First-principles data

* Ba3ZrSn2O9 (barium zirconium tin oxide) (P4/mmm): DFT (PBEsol) conduction-band effective mass 0.26 m_e
* GeZrO4 (P-4m2): TPSS conduction-band effective mass 0.27 m_e
* GaAl7P8 (gallium aluminum phosphide) (Pm), uniaxial strain ∥ [010]: +2%: DFT-LDA conduction-band effective mass 0.31 m_e
* RbCa4AsO3 (P-6m2), in the KCa4AsO3 lattice: revTPSS conduction-band effective mass 0.39 m_e
* LaAgTa2O7 (lanthanum silver tantalum oxide) (I-4m2): r2SCAN+D3(BJ) conduction-band effective mass 0.54 m_e
* tungsten(IV) telluride, atomically thin sheet: DFT-LDA conduction-band effective mass 0.31 m_e
* Ba2SnTiO6 (barium tin titanium oxide) (P4/mmm), biaxially strained by -0.5% in the (110) plane: DFT (PBE) conduction-band effective mass 0.29 m_e
* SnSSe, sheet, -2.4% uniaxial strain along a shortest lattice vector: optB88-vdW conduction-band effective mass 0.36 m_e
* In2GaAlO6 (R3), on the lattice of Sc2GaAlO6: DFT (PBE) conduction-band effective mass 0.23 m_e
* Al3PAs2 (P3m1): PBE+D3(BJ) conduction-band effective mass 0.32 m_e
* Cs2RbAsBr6 (Fm-3m): DFT (PBEsol) conduction-band effective mass 0.46 m_e
* cubic BaTiO3 (Pm-3m), +2% uniaxial strain along [111], other dimensions held: r2SCAN meta-GGA conduction-band effective mass 0.64 m_e; vs observed: unstrained BaTiO3 (P4mm): electron mass = 6.5 m_e
* zinc tin trioxide (R32), biaxially strained by -3.6% in the (0001) plane: DFT-LDA conduction-band effective mass 0.17 m_e
* HfZr2TiO8 (hafnium zirconium titanium oxide) (I-42m), uniaxial strain ∥ [001]: -1.6%: DFT (PBE) conduction-band effective mass 2.90 m_e
* GeSc2Te4, atomically thin sheet: DFT (PBEsol) conduction-band effective mass 1.32 m_e
* In4SeS3 (P1), biaxially strained by +0.75% in the (001) plane: r2SCAN+D3(BJ) conduction-band effective mass 0.31 m_e
* Rb3Ge3Br2ClI6 (Cm), biaxially strained by +1.5% in the (001) plane: DFT (PBEsol) conduction-band effective mass 0.10 m_e
* BaAlSiH (P3m1), biaxially strained by -0.5% in the (0001) plane: rSCAN conduction-band effective mass 0.29 m_e
* YPaO4 (yttrium protactinium oxide) (I41/amd), +4.5% (001) biaxial strain, out-of-plane dimension fixed: DFT (PBEsol) conduction-band effective mass 2.52 m_e
* Sr3ScNbO7 (strontium scandium niobium oxide) (I4mm): DFT (PBE) conduction-band effective mass 0.43 m_e
* Si3Ge3N8 (P-6): r2SCAN+rVV10 conduction-band effective mass 0.36 m_e
* PbSiC2 (P3m1): DFT (PBE) conduction-band effective mass 0.15 m_e
* germanium(II) sulfide, atomically thin sheet: DFT (PBEsol) conduction-band effective mass 0.17 m_e
* titanium orthosilicate (Cmmm): TASK conduction-band effective mass 1.03 m_e
* AsI3 (R-3), at 1 GPa: r2SCAN meta-GGA conduction-band effective mass 0.50 m_e
* ScInAlN3 (Imm2): DFT-LDA conduction-band effective mass 0.52 m_e
* PbCdSe2 (R3m): DFT (PBEsol) conduction-band effective mass 0.47 m_e
* β-trisilicon tetranitride, uniaxial strain ∥ [0001]: -1.5%: GFN1-xTB (tight binding) conduction-band effective mass 1.21 m_e; vs observed: Si3N4 (amorphous): electron mass = 0.5 m_e (film, approximate value)
* Pb3TiF10 (lead titanium fluoride) (Pmmm): DFT-LDA (remark: doubtful) conduction-band effective mass 6.91 m_e
* Mg2Hg3Se5 (magnesium mercury selenide) (Imm2): DFT (PBEsol) (remark: doubtful: the gap is so narrow that the bands may be inverted) conduction-band effective mass 0.04 m_e
* MgZr2O5 (Cmcm): r2SCAN meta-GGA conduction-band effective mass 1.55 m_e
* Sc4InN5 (R-3m): WC conduction-band effective mass 0.37 m_e